{"formula": "the reaction Zr(CH3)* → Zr(CH2)* + H* on Al-terminated D023-ZrAl3(110)", "xc": "harmonic transition-state theory on optB88-vdW//rev-vdW-DF2", "remark": "the same calculation in rev-vdW-DF2 missed its lab check on barriers; the barrier may be too low, as DFT didn't follow the whole path", "log₁₀ of the forward rate constant kf (s⁻¹) at 200 °C": 2.3, "log₁₀ of the forward rate constant kf (s⁻¹) at 300 °C": 3.8, "log₁₀ of the forward rate constant kf (s⁻¹) at 400 °C": 4.8, "lg(k_rev/s⁻¹) at 300 °C, site-normalised, unit coverages": 7.0}
{"formula": "α-cristobalite SiO2(101) with 4.9 single silanols per nm²", "case": "C atom (bonded to 3 H and C; one of 9 alike) of intact adsorbed Al(tBu)3, coverage 0.61 per nm²", "xc": "r2SCAN+rVV10", "shortest C–H bond length [Å]": 1.09, "longest C-H bond distance [Å]": 1.11, "C–C bond length [Å]": 1.53, "height above the topmost non-hydrogen atom of the adsorbate-free surface [Å]": 1.2}